- Ta2W17Ir [P4/nmm]: r2SCAN meta-GGA shear modulus 140 GPa, Young's modulus 364 GPa
- Y5W2O12 [C2/m]: r2SCAN+U shear modulus 79 GPa, Young's modulus 206 GPa
- Sc3Ni7B2 [P63/mmc]: r2SCAN meta-GGA shear modulus 87 GPa, Young's modulus 222 GPa
- MoSb2S [P-1]: r2SCAN meta-GGA shear modulus 30 GPa, Young's modulus 74 GPa